DFT results

Formula & Space group & System & Theory & Remark & ΔE_f [eV] \\
\hline
tetragonal In3PtTi12 & P4/mmm & neutral V_Ti (site 4 of 5), vs. pure elements, 32 atoms/cell & hybrid DFT (HSE06) & doubtful: it includes the strain energy of another functional's geometry & 1.54 \\
hexagonal AsN2SZr4 & P-6m2 & neutral V_Zr (site 1 of 2), vs. pure elements, 32 atoms/cell & PET-MAD-S 1.6 (machine-learned potential) & - & 2.12 \\
triclinic BrCsGeI2 & P1 & neutral I_Ge, vs. pure elements, 30 atoms/cell & DFT (r2SCAN) & doubtful: it includes the strain energy of another functional's geometry & 1.60 \\
Si6CGe5 & Pm & neutral C interstitial, 24-atom cell, from the pure elements & r2SCAN+SOC & doubtful: it includes the strain energy of another functional's geometry & 0.94 \\
orthorhombic FeNbO6Pb2 & Amm2 & neutral V_O (next to 2 Fe), vs. pure elements, 30 atoms/cell & hybrid DFT (HSE06) & not the ground state; doubtful: it includes the strain energy of another functional's geometry & 3.60 \\
monoclinic CaCu2Mg2 & C2/m & neutral B_i, vs. pure elements, 45 atoms/cell & DFT (LDA) & doubtful: it includes the strain energy of another functional's geometry & 1.55 \\
CaYCu2Ge2 & P-3m1 & neutral Cu-on-Ge antisite, 24-atom cell, from the pure elements & mBEEF & doubtful: it includes the strain energy of another functional's geometry & 1.38 \\
monoclinic AsNb3P5Ta3 & Cm & neutral V_P (next to 2 Nb and 4 Ta), vs. pure elements, 36 atoms/cell & hybrid DFT (HSE06) & doubtful: it includes the strain energy of another functional's geometry & 4.89 \\
cristobalite-type GeO2 & P41212 & neutral V_Ge, 24-site supercell, μ_O at the O-rich limit & DFT (r2SCAN) & - & 6.74 \\
triclinic AgAsRb2S4 & P-1 & neutral V_Ag, vs. pure elements, 32 atoms/cell & hybrid DFT (HSE06) & doubtful: it includes the strain energy of another functional's geometry & 1.78 \\
monoclinic BeSe2Zn & Cm & neutral Cu_i, vs. pure elements, 32 atoms/cell & hybrid DFT (HSE06) & doubtful: it includes the strain energy of another functional's geometry & 3.26 \\
trigonal Al6CoGa2 & P31m & neutral Al_Ga, vs. pure elements, 54 atoms/cell & vdW-DF2 & - & -0.13 \\
NaSrAs & F-43m & neutral Li interstitial, 24-atom cell, from the pure elements & BEEF-vdW & - & 1.01 \\
rhombohedral BiF6Rb & R-3 & neutral V_F, vs. pure elements, 24 atoms/cell & DFT (r2SCAN) & - & 2.61 \\
triclinic Nb5P8Ta3 & P1 & neutral Nb_Ta (site 1 of 2), vs. pure elements, 32 atoms/cell & PET-OMAD-S (machine-learned potential) & - & -0.13 \\
tetragonal AuBaGeIn2 & I4mm & neutral V_Au, vs. pure elements, 25 atoms/cell & DFT (r2SCAN) & - & 1.48 \\
monoclinic Ru3Ta & C2/m & neutral V_Ru (site 3 of 3), 32-site supercell, μ_Ta at the Ta-rich limit & hybrid DFT (HSE06) & doubtful: it includes the strain energy of another functional's geometry & 2.73 \\
trigonal Cu2GeS4Sr & P3221 & neutral S_Cu, vs. pure elements, 24 atoms/cell & SevenNet-l3i5 (machine-learned potential) & - & 1.30 \\
tetragonal PtRh3Y4 & P4/mmm & neutral V_Rh (site 3 of 3), vs. pure elements, 32 atoms/cell & PET-MAD-S 1.6 (machine-learned potential) & - & 1.69 \\
rhombohedral Ge2HfZr & R-3m & neutral Hf_Zr, vs. pure elements, 28 atoms/cell & r2SCAN+SOC & doubtful: it includes the strain energy of another functional's geometry & 0.35 \\
tetragonal Ag4Ga3La2Zn & P-4m2 & neutral V_La, vs. pure elements, 30 atoms/cell & SevenNet-0 (machine-learned potential) & - & 2.95 \\
monoclinic Ga2NP & Cm & neutral P_Ga (site 3 of 4), vs. pure elements, 32 atoms/cell & DFT-PBEsol & doubtful & 1.58 \\
Sc4RhPd2Au & R-3m & neutral Pd-on-Au antisite, 32-atom cell, from the pure elements & hybrid DFT (HSE06) & doubtful: it includes the strain energy of another functional's geometry & -0.38 \\
Cs2GeSe4 & P-1 & neutral Cs vacancy (site 2 of 2), 28-atom cell, from the pure elements & r2SCAN+D3(BJ) & doubtful: it includes the strain energy of another functional's geometry & 4.15 \\